Simulation summary

PBEsol+D3 gives a 2D sheet of BiSbSe3 (2L, θ = 0°, Se aligned over a deeper Se atom) (remark: doubtful) an ionization potential of 5.5 eV.
r2SCAN+rVV10 predicts that a sheet of ZrS2 (two layers, parallel, S over Zr) has an ionization potential of 6.7 eV.
rev-vdW-DF2 predicts that a 2D sheet of SnBiSbTe4 (two monolayers stacked with a 180° twist, tellurium above antimony) has an ionization potential of 5.0 eV.
revTPSS predicts that a 2D sheet of MoSeTe (bilayer, parallel stacking, Se above a hollow site) (remark: doubtful) has an ionization potential of 4.2 eV.
DFT-LDA gives a 2D sheet of SnSb2Te4 (two monolayers stacked with a 180° twist, tellurium above antimony) (remark: doubtful) an ionization potential of 5.0 eV.
r2SCAN+D4 gives a 2D sheet of gallium selenide (bilayer, 180° twist, Se on top of Se) an ionization potential of 5.9 eV.
PBE+D3(BJ) predicts that a sheet of InGaS2 (two layers, parallel, S over Ga) (remark: doubtful) has an ionization potential of 5.8 eV.
HSEsol gives a 2D sheet of cadmium fluoride (bilayer, 180° twist, F on top of F) an ionization potential of 10.4 eV.
r2SCAN+rVV10 gives a 2D sheet of ordered GaTe0.5Se0.5 (double layer, 180° relative rotation, Te facing a hollow of the other layer) (remark: doubtful) an ionization potential of 5.7 eV.
rev-vdW-DF2 predicts that a sheet of SnBiSbS4 (two layers, turned 180°, S over S) (remark: doubtful) has an ionization potential of 6.0 eV.
PBE+D3(BJ) predicts that a sheet of SnSe2 (two layers, turned 180°, Se over Se) has an ionization potential of 5.9 eV.
PBE+D3(BJ) gives a 2D sheet of indium monosulfide (2L, parallel, top-layer S over bottom-layer In) an ionization potential of 6.1 eV.